Simulation summary

the reaction Ru(acac)2(CO)* → Ru(acac)2* + CO* on Ru(10-15), acac: acetylacetonate by rev-vdW-DF2 (remark: this method missed its lab check) → intrinsic activation energy of the surface step, from the adsorbed reactant 0.01 eV
interstitial B at the Σ7 (321)[-111] symmetric tilt grain boundary in bcc W, 60-site bicrystal (narrowest width 5.5 Å, GBs 13 Å apart) with one B per 0.38 nm² of GB, stretched normal to the GB plane at 0 K with the lateral cell vectors frozen by DFT-PBEsol (remark: not checked against measurements; usually a few % past an instability) → ideal tensile strength σ_max (peak normal stress) 39.1 GPa
polar orthorhombic hafnium(IV) oxide in Pca21, Si-C pair (Si_Hf–C_O), most favourable atomic arrangement for each defect charge by DFT-HSE06 (remark: not checked against measurements) → lowest principal value of the force dipole tensor at defect charge q = -2, Fermi level at the top of the valence band (positive when it dilates the crystal) -6.4 eV, middle of the three eigenvalues of the elastic dipole P, charge state q = -2, Fermi level pinned at the VBM, P > 0 for expansion 9.1 eV, P_1 in the -2 charge state for E_F = E_v (elastic dipole principal values ordered P_1 ≥ P_2 ≥ P_3, positive for dilatation of the crystal) 16.6 eV
Ti-doped monoclinic ZrO2 (P21/c) with 37.5% of cation sites substituted, cell and ions relaxed to zero stress, single Zr20Ti12O64 SQS cell by r2SCAN+rVV10 → unit-cell angle β 99.1 deg, volume per cation site 33.10 Å³
lanthanum-doped tetragonal ZrO2 (P42/nmc) with a dopant cation fraction of 6.25%, compensating oxygen vacancies at a site fraction of 1.56% and the dopants filling neighboring cation planes one by one along the polar phase's c direction, relaxed lattice, Zr30La2O63 simulation cell by DFT (LDA) (remark: not checked against measurements) → short lattice constant of the pseudocubic cell 5.068 Å, b_pc (a_pc ≤ b_pc ≤ c_pc) 5.078 Å, long-axis lattice parameter of the pseudocubic cell 5.111 Å
gas-phase dissociative electron attachment e⁻ + ZrEtCl2 → ZrEtCl⁻ + Cl by CCSD(T)//ωB97X-D3(BJ) (remark: not checked against measurements) → thermochemical threshold at 0 K 4.41 eV
chlorinated α-Al2O3(0001) surface with 5.1 terminal Cl/nm² and 5.1 bridging OH/nm², etch step *AlCl + HCl(g) → *AlCl-Cl + H (on 1 Cl) (HCl splitting its H-Cl bond), A_cell = 1.37 nm² by r2SCAN+rVV10 (remark: charges from the smooth valence density) → sum of the Bader charges of the atoms from the gas phase at the TS -0.16 e
amorphous Ta2O5 with 4.7 OH per nm², reaction O-H* + MoO2Cl2 → O-MoOCl2(OH)* at a full inhibitor layer of butylphosphonic acid (bound by BuPO3H2 + OH* → PC4H10O3* + H2O; 4.7 per nm²), less one molecule per cell,, 1.27 nm² cell, gas at 10 Pa by transition-state theory on optB88-vdW//r2SCAN+rVV10 (remark: not checked against measurements; a surface atom is drawn up, over an unknown barrier; an unconfirmed saddle; one patch of a glass that a learned potential made; the reference layer relaxed to a lower form; the slab has a lower form; with estimated vibrations) → log10[k(400 °C)/s⁻¹] for the adsorbed precursor state reacting -3.9
the gas-phase ion-pair formation e⁻ + SbH2(NCO) → SbH2⁺ + NCO⁻ + e⁻ by CCSD(T)//ωB97X-D3(BJ) (remark: not checked against measurements) → thermochemical threshold at 0 K 8.21 eV
reaction Ti(N(CH3)2)3(Cp)* → Ti(N(CH3)2)3* + (Cp)* on Al-terminated γ-TiAl(110) by RPBE//rev-vdW-DF2 (remark: this method puts whole depositions too far uphill) → ΔE of reaction with adsorbates at infinite separation -0.76 eV
C at the asymmetric 31° grain boundary (-5 -3 4)/(-3 2 1) in θ-CuAl2, lowest arrangement found, 1.81 solute atoms per nm² by DFT-PBEsol (remark: not checked against measurements) → total segregation energy divided by the number of solute atoms (from the most stable site in bulk CuAl2, negative if bound) -0.73 eV
gaseous SiFClI⁺, singlet, cation of: chlorofluoroiodosilyl radical by ωB97X-D3(BJ) → ZPVE 0.172 eV